r2SCAN+DMFT at 600 K with a fixed double counting run on Zr₂MnFe₃ (space group R3̄m) finished: visible light transmittance of a 10 nm metal film (DMFT) = 14 %, E_g from paramagnetic DMFT optics = 0.0 eV, DMFT optical spectral weight below 0.5 eV relative to band theory = 94 %, DMFT-calculated linear absorption coefficient for 5000 nm light = 27.7 per μm, reflectivity at 5000 nm (DMFT) = 84 %, DMFT solar absorptance of a flat surface = 33.3 %
r2SCAN+DMFT at 600 K with a fixed double counting run on Ta₂Fe₃Be (space group R3̄m) finished: visible light transmittance of a 10 nm metal film (DMFT) = 14 %, E_g from paramagnetic DMFT optics = 0.0 eV, DMFT optical spectral weight below 0.5 eV relative to band theory = 88 %, DMFT-calculated linear absorption coefficient for 5000 nm light = 31.6 per μm, reflectivity at 5000 nm (DMFT) = 86 %, DMFT solar absorptance of a flat surface = 34 %
r2SCAN+DMFT at 600 K with a fixed double counting run on Co₈H (space group P3̄m1) finished: visible light transmittance of a 10 nm metal film (DMFT) = 21 %, E_g from paramagnetic DMFT optics = 0.0 eV, DMFT optical spectral weight below 0.5 eV relative to band theory = 74 %, DMFT-calculated linear absorption coefficient for 5000 nm light = 49.5 per μm, reflectivity at 5000 nm (DMFT) = 92 %, DMFT solar absorptance of a flat surface = 25.6 %
r2SCAN+DMFT at 600 K with a fixed double counting run on MnFe14Ga (space group Cmmm) finished: visible light transmittance of a 10 nm metal film (DMFT) = 18 %, E_g from paramagnetic DMFT optics = 0.0 eV, DMFT optical spectral weight below 0.5 eV relative to band theory = 61 %, DMFT-calculated linear absorption coefficient for 5000 nm light = 33.6 per μm, reflectivity at 5000 nm (DMFT) = 86 %, DMFT solar absorptance of a flat surface = 31.4 %
r2SCAN+DMFT at 600 K with a fixed double counting run on MnRhAl₂ (space group P4/mmm) finished: visible light transmittance of a 10 nm metal film (DMFT) = 27 %, E_g from paramagnetic DMFT optics = 0.0 eV, DMFT optical spectral weight below 0.5 eV relative to band theory = 57 %, DMFT-calculated linear absorption coefficient for 5000 nm light = 24.8 per μm, reflectivity at 5000 nm (DMFT) = 82 %, DMFT solar absorptance of a flat surface = 45.1 %
r2SCAN+DMFT at 600 K with no U on the anions and a fixed double counting run on Mn₇PtN₂ (space group P4/mmm) finished: visible light transmittance of a 10 nm metal film (DMFT) = 27 %, E_g from paramagnetic DMFT optics = 0.0 eV, DMFT optical spectral weight below 0.5 eV relative to band theory = 39 %, DMFT-calculated linear absorption coefficient for 5000 nm light = 21.6 per μm, reflectivity at 5000 nm (DMFT) = 79 %, DMFT solar absorptance of a flat surface = 42.6 %
r2SCAN+DMFT at 600 K with a fixed double counting run on Co₂Ga₃ (space group P3̄m1) finished: visible light transmittance of a 10 nm metal film (DMFT) = 28 %, E_g from paramagnetic DMFT optics = 0.0 eV, DMFT optical spectral weight below 0.5 eV relative to band theory = 84 %, DMFT-calculated linear absorption coefficient for 5000 nm light = 40.0 per μm, reflectivity at 5000 nm (DMFT) = 92 %, DMFT solar absorptance of a flat surface = 48.4 %
r2SCAN+DMFT at 600 K with a fixed double counting run on Mn₆AlGe (space group P4/mmm) finished: visible light transmittance of a 10 nm metal film (DMFT) = 23 %, E_g from paramagnetic DMFT optics = 0.0 eV, DMFT optical spectral weight below 0.5 eV relative to band theory = 47 %, DMFT-calculated linear absorption coefficient for 5000 nm light = 22.6 per μm, reflectivity at 5000 nm (DMFT) = 80 %, DMFT solar absorptance of a flat surface = 39.9 %
r2SCAN+DMFT at 600 K with a fixed double counting run on Mn2CoB2 (space group Cmmm) finished: visible light transmittance of a 10 nm metal film (DMFT) = 21 %, E_g from paramagnetic DMFT optics = 0.0 eV, DMFT optical spectral weight below 0.5 eV relative to band theory = 75 %, DMFT-calculated linear absorption coefficient for 5000 nm light = 33.1 per μm, reflectivity at 5000 nm (DMFT) = 87 %, DMFT solar absorptance of a flat surface = 39.2 %
r2SCAN+DMFT at 600 K with a fixed double counting run on MnFeAl (space group P4/nmm) finished: visible light transmittance of a 10 nm metal film (DMFT) = 24 %, E_g from paramagnetic DMFT optics = 0.0 eV, DMFT optical spectral weight below 0.5 eV relative to band theory = 107 %, DMFT-calculated linear absorption coefficient for 5000 nm light = 23.5 per μm, reflectivity at 5000 nm (DMFT) = 81 %, DMFT solar absorptance of a flat surface = 41.4 %
PBEsol+DMFT at 600 K with no U on the anions run on tetragonal Sr₈Fe₈O₂₃ finished: visible light transmittance of a 10 nm metal film (DMFT) = 59 %, DMFT optical spectral weight below 0.5 eV relative to band theory = 14 %, solar absorptance α_s of the smooth metallic surface (DMFT) = 72 %, DMFT-calculated linear absorption coefficient for 633 nm light = 19.8 per μm, reflectivity at 633 nm (DMFT) = 22 %, energy gap of the paramagnetic state in the DFT+DMFT calculation of optical properties = 0.0 eV
r2SCAN+DMFT at 600 K with a fixed double counting run on La₆Fe₁₁Al₃ (space group I4cm) finished: visible light transmittance of a 10 nm metal film (DMFT) = 22 %, E_g from paramagnetic DMFT optics = 0.0 eV, DMFT optical spectral weight below 0.5 eV relative to band theory = 103 %, DMFT-calculated linear absorption coefficient for 5000 nm light = 24.2 per μm, reflectivity at 5000 nm (DMFT) = 81 %, DMFT solar absorptance of a flat surface = 35.6 %
r2SCAN+DMFT at 600 K with a fixed double counting run on Mn₂Fe₅ (space group P1̄) finished: visible light transmittance of a 10 nm metal film (DMFT) = 18 %, E_g from paramagnetic DMFT optics = 0.0 eV, DMFT optical spectral weight below 0.5 eV relative to band theory = 56 %, DMFT-calculated linear absorption coefficient for 5000 nm light = 34.4 per μm, reflectivity at 5000 nm (DMFT) = 87 %, DMFT solar absorptance of a flat surface = 29.8 %
r2SCAN+DMFT at 600 K with a fixed double counting run on ScFe₂B₂ (space group Cmmm) finished: visible light transmittance of a 10 nm metal film (DMFT) = 26 %, E_g from paramagnetic DMFT optics = 0.0 eV, DMFT optical spectral weight below 0.5 eV relative to band theory = 93 %, DMFT-calculated linear absorption coefficient for 5000 nm light = 21.3 per μm, reflectivity at 5000 nm (DMFT) = 80 %, DMFT solar absorptance of a flat surface = 48.3 %
r2SCAN+DMFT at 600 K with a fixed double counting run on Mn₆Fe₇ (space group R3̄m) finished: visible light transmittance of a 10 nm metal film (DMFT) = 17 %, E_g from paramagnetic DMFT optics = 0.0 eV, DMFT optical spectral weight below 0.5 eV relative to band theory = 56 %, DMFT-calculated linear absorption coefficient for 5000 nm light = 29.4 per μm, reflectivity at 5000 nm (DMFT) = 84 %, DMFT solar absorptance of a flat surface = 32 %
r2SCAN+DMFT at 600 K with a fixed double counting run on Th₆Mn₂₃ (space group Fm3̄m) finished: visible light transmittance of a 10 nm metal film (DMFT) = 20 %, E_g from paramagnetic DMFT optics = 0.0 eV, DMFT optical spectral weight below 0.5 eV relative to band theory = 108 %, DMFT-calculated linear absorption coefficient for 5000 nm light = 26.5 per μm, reflectivity at 5000 nm (DMFT) = 83 %, DMFT solar absorptance of a flat surface = 35.6 %